With transition-state theory on rev-vdW-DF2//r²SCAN+rVV10, we obtain for the reaction Mo(CO)6 → Mo(CO)5* + CO* at a full inhibitor layer of trichloro(propyl)silane (bound by Si(nPr)Cl3 → SiC3H7Cl2* + Cl*; 1.7 per nm²), less one molecule per cell, on bare TiN(100) (1.78 nm² cell, gas at 10 Pa) (remark: not checked against measurements; its electronic state is in doubt; with estimated vibrations) an Arrhenius activation energy of the surface reaction starting from the adsorbed state at 250 °C of 0.94 eV, a log10 of the forward rate constant from the adsorbed state (s⁻¹) at 250 °C of 4.1, a log10(k_−1/s⁻¹) for the reverse step at 250 °C of 11.5 and a log10 of the forward rate per site in s⁻¹ at 250 °C, ignoring the reverse reaction of -1.0.

Calculations on tetrakis(dimethylamido)hafnium adsorbed on a full inhibitor layer of butanethiol (bound by BuSH → C4H9S* + ½ H2; 5.9 per nm²) on clean (100) surface of copper (1.01 nm² periodic slab model) with r²SCAN+rVV10 (remark: not checked against measurements) yield a molecular E$_{ads}$, negative for exothermic adsorption of -0.71 eV.

Calculations on the reaction [C6H6N]* + InMe3 → Me* + [C6H6N]InMe2 (InMe3 = trimethylindium) at a full inhibitor layer of aniline (bound by aniline + OH* → C6H6N* + H2O; 4.2 per nm²), less one molecule per cell, on amorphous HfO$_{2}$ surface with an OH density of 6.7 nm⁻² (1.19 nm² periodic slab model) with r²SCAN+rVV10 (remark: not checked against measurements; one patch of a glass that a learned potential made) yield a reaction energy between isolated reactants and isolated products of 1.05 eV.

Calculations on tris(tert-butoxy)(hydroxy)silane adsorbed on a full inhibitor layer of aniline (bound by aniline → C6H6N* + ½ H2; 2.7 per nm²) on bare W(110) (1.48 nm² cell) with transition-state theory on rev-vdW-DF2//r²SCAN+rVV10 (remark: not checked against measurements; with estimated vibrations) yield an Arrhenius activation energy of molecular desorption at 250 °C of 0.84 eV, a 150 °C rate constant for desorption as the intact molecule, as log10(k/s⁻¹) of 9.7, a 250 °C rate constant for desorption as the intact molecule, as log10(k/s⁻¹) of 11.6 and a 350 °C rate constant for desorption as the intact molecule, as log10(k/s⁻¹) of 12.9.

Calculations on the reaction Mo(PhEt)2 → Mo(PhEt)* + PhEt (Mo(PhEt)2 = bis(ethylbenzene)molybdenum) on α-cristobalite SiO$_{2}$(101) surface with 4.9 Cl atoms per nm² (1.63 nm² periodic slab model) with r²SCAN+rVV10 (remark: this method missed its lab check on barriers; a higher saddle may lie on the way; a lower path may exist) yield an energy barrier with respect to the adsorbed state of 2.55 eV and a transition-state energy relative to the separated reactants of 1.90 eV.

Calculations on the reaction Cu(hfac)2 → Cu(hfac)* + hfac* (Cu(hfac)2 = bis(hexafluoroacetylacetonato)copper) at a full inhibitor layer of aniline (bound by aniline → C6H6N* + ½ H2; 1.9 per nm²), less one molecule per cell, on clean (0001) surface of ruthenium (1.57 nm² periodic slab model) with optB88-vdW//r²SCAN+rVV10 (remark: not checked against measurements) yield an E(adsorbed products) − E(separated reactants) of -3.98 eV.

With RPBE//r²SCAN+rVV10, we obtain for the reaction Mo(PhEt)2 → C16H19Mo* + H* (by C-H scission, with the H going to the surface's N; Mo(PhEt)2 = bis(ethylbenzene)molybdenum) on bare cubic TaN(100), distorted (1.54 nm² cell) (remark: not checked against measurements; a structure isn't fully relaxed; its electronic state is in doubt; the ideal slab's distortion is peculiar to this cell) an E(adsorbed products) − E(separated reactants) of 1.13 eV.